Crystal  Space group  Case  Functional  WF [eV]  experiment
Hf5AgSn3  P63/mcm  (10-10) surface  DFT (PBEsol)  4.27  -
Ca2Pd3Cu  R-3m  (01-12) surface  r2SCAN meta-GGA  3.35  -
(112) Ho₄NiRh₃ surface  Pmmm  treated as non-magnetic  r2SCAN meta-GGA  3.57  -
(210) Ti₃Pt surface  Pm-3n  -  r2SCAN meta-GGA  3.92  -
(10-16) TlY₄S₃ surface  P6₃/mmc  -  r2SCAN meta-GGA  3.13  -
(041) ThCo₂Ni₃ surface  Cmmm  -  r2SCAN meta-GGA  3.95  -
(010) SiO₂ surface  Cm  -  r2SCAN meta-GGA  7.02  SiO2 (phase not stated): work function = 5 eV
(10-12) Ti₃V₂Si₃ surface  P6₃/mcm  -  r2SCAN meta-GGA  4.25  -